Calculated properties

We ran r²SCAN on HSE06 geometries on a S–vacancy defect pair (S_N–Vac_N) in wurtzite AlN (charge +1, spin 1/2, about C1 symmetry, nucleus: N with 4 Al at 1.87 to 1.89 Å, 4.52 Å from the atom with the most spin) (remark: in a test radical the isotropic part was over 25% off the all-electron value) and found that its ¹⁴N isotropic hyperfine coupling constant is 20.8 MHz and its ¹⁴N dipolar HFCC A_dip (A∥ = A_iso + 2A_dip) is 2.42 MHz.